{"compound": "AlB2N2P", "space_group": "Cm", "system": "uniaxial strain ε = -0.5% along [001]", "method": "PBE+D3(BJ)", "calculated band gap [eV]": 0.62}
{"compound": "ZnTe", "space_group": "P6422", "measured": "ZnTe (phase not stated): band gap 2.26 eV (300 K, direct; zincblende and wurtzite not distinguished)", "method": "revPBE", "calculated band gap [eV]": 0.43}
{"compound": "CuInAl", "space_group": "F-43m", "system": "fixed AuInAl cell", "method": "GGA-PBE", "calculated band gap [eV]": 0.00}
{"compound": "dicesium telluride", "space_group": "Fm-3m", "measured": "Cs2Te (Pnma): band gap 3.3 eV", "method": "GW (G0W0 from LDA)", "calculated band gap [eV]": 3.02}
{"compound": "Na2SrSnO4", "space_group": "P-6m2", "system": "+0.8% uniaxial strain along [0001]", "method": "GW (G0W0 from PBE)", "calculated band gap [eV]": 1.89}
{"compound": "Ga3PAs2", "space_group": "P3m1", "system": "on the lattice of In3PAs2", "method": "HSEsol", "calculated band gap [eV]": 0.00}
{"compound": "RuCo2PtAl4", "space_group": "Cmmm", "system": "(001) biaxial strain, ε∥ = -1.5%, ε⊥ = 0", "method": "GGA-PBEsol", "calculated band gap [eV]": 0.00}
{"compound": "In4O4SeS", "space_group": "P-6m2", "system": "-1% isotropic strain within the (0001) plane", "method": "GGA-PBEsol", "calculated band gap [eV]": 0.00}
{"compound": "BST 50/50", "space_group": "Pm", "measured": "Ba0.5Sr0.5TiO3 (alloy, Pm-3m): optical gap 3.96 eV (film)", "method": "revTPSS", "calculated band gap [eV]": 2.09}
{"compound": "CsTlPtCl3Br3", "space_group": "R3m", "method": "HSE06@PBE", "calculated band gap [eV]": 2.72}
{"compound": "ordered Ge0.5Sn0.5O2", "space_group": "P21", "method": "PBE0", "calculated band gap [eV]": 4.77}
{"compound": "Sc2GaN3", "space_group": "P-3m1", "system": "+1% isotropic strain within the (0001) plane", "method": "HSE", "calculated band gap [eV]": 1.87}